Computed values

Compound & Symmetry & Theory & Remark & Bulk modulus [GPa] \\
\hline
LaCu2InO4 & P-3m1 & AM05 & - & 109 \\
Pb8S3SeTe4 & R-3m & DFT-PBEsol & - & 51 \\
SrCuAg & P-6m2 & optB88-vdW & - & 44 \\
Nb2Ta3 & C2/m & PET-OMat-S (machine-learned potential) & - & 178 \\
Lu2BiAsO8 & C2 & SevenNet-0 (machine-learned potential) & - & 135 \\
La3Y3Zn3AlGa2 & Imm2 & DFT-PBEsol & - & 61 \\
MoPt5 & Cmmm & DFT-PBEsol & - & 289 \\
ordered Ta0.5Nb0.5Au4 & Cmmm & DFT-PBEsol & doubtful: it relaxed to a cell whose proportions differ from the given one's by over 8% & 184 \\
Mg2La2CuAgP4 & Cm & PET-OMAD-S (machine-learned potential) & - & 76 \\
ScPt2Ni & P4/mmm & DFT-PBEsol & - & 206 \\
Co2IrSi3 & P4/mmm & DFT-PBEsol & - & 246 \\
D019 YMg3 & P63/mmc & DFT (r2SCAN) & - & 43 \\
KTlH2Br4 & I422 & DFT-PBEsol & - & 16 \\
Sr2IrNi2 & Immm & DFT-PBEsol & - & 70 \\
PbSi7 & R3 & DFT (r2SCAN) & - & 76 \\
BeCd3TeSe3 & R3m & MACE-MPA-0+D3(BJ) (machine-learned potential) & - & 51 \\
Mg3CdHg2Se2Te4 & P1 & DFT-PBEsol & doubtful: it relaxed to a cell whose proportions differ from the given one's by over 8% & 41 \\
ordered Sr0.75Ca0.25Cl2 & Pm-3m & DFT-PBEsol & - & 40 \\
Ca3S2Te & P-3m1 & PBEsol+D3(BJ) & - & 58 \\
Sr2AgCuSe4 & C2/m & DFT (r2SCAN) & - & 42 \\
Sc3AlO6 & R-3 & DFT-PBEsol & - & 189 \\
Zn5AgSi & P4/mmm & hybrid DFT (HSE06) & - & 77 \\
Nb2VMn3Al6 & Imm2 & MACE-MPA-0 (machine-learned potential) & - & 145 \\
Rb2InBiI6 & R-3 & DFT-PBEsol & - & 13 \\